Calculated properties

| formula | system | functional | remark | result |
|---|---|---|---|---|
| rock-salt CaO with 2 Ba for Ca in 16 formula units | one quasi-random cell, stress-free, space group Fmmm, pseudocubic axes a ≤ b ≤ c | r2SCAN+rVV10 | not checked against measurements | lattice constant a 4.885 Å; lattice constant b 4.885 Å; lattice constant c 4.888 Å; volume per formula unit 29.16 Å³; largest deviation of a cell angle from 90° 0.3 degrees |
| rock salt AlN with Sr on 4.17% of the cation sites and Zr on 4.17% of the cation sites | stress-free, one quasi-random Al44Sr2Zr2N48 cell | r2SCAN+rVV10 | not checked against measurements | lattice constant a 4.132 Å |
| calcium-doped zinc blende Zn0.67Mg0.33O, 8.33 at.% on the cation sublattice | stress-free, Zn28Mg16Ca4O48 SQS supercell, one configuration | DFT (r2SCAN) | not checked against measurements | lattice constant a 4.603 Å |
| layered hexagonal Al0.67Sc0.33N (layers constrained to be planar) co-doped with 2.08% Zn on the cation sublattice and 2.08% O on the anion sublattice | stress-free, Al31Sc16ZnN47O SQS supercell, one configuration | DFT (LDA) | not checked against measurements | lattice constant a 3.406 Å; lattice constant c 4.242 Å |
| zinc blende Al0.75Sc0.25N with Zn on 2.08% of the cation sites and Zr on 2.08% of the cation sites | stress-free, one quasi-random Al34Sc12ZrZnN48 cell | DFT (LDA) | not checked against measurements | lattice constant a 4.474 Å |
| layered hexagonal (held flat) AlN with Zn on 16.7% of the cation sites and Hf on 16.7% of the cation sites | clamped to the wurtzite phase's (0001) plane at 0% biaxial strain, one quasi-random Al32Zn8Hf8N48 cell | DFT (PBEsol) | not checked against measurements | lattice constant a 3.219 Å; lattice constant c 4.602 Å |
| zb-AlN:Be,Ti with Be on 12.5% and Ti on 12.5% of cation sites | stress-free, Al36Be6Ti6N48 SQS supercell, one configuration | DFT (PBEsol) | not checked against measurements | lattice constant a 4.358 Å |
| AlN:Zr with compensating cation vacancies, layered hexagonal with the layers fixed flat, cation-site fractions 6.25% Zr and 2.08% vacant | pinned to the wurtzite polymorph's (0001) surface mesh, biaxial in-plane strain of +2%, cation disorder from a single Al44Zr3N48 SQS | r2SCAN+rVV10 | not checked against measurements | lattice constant a 3.212 Å; lattice constant c 4.334 Å |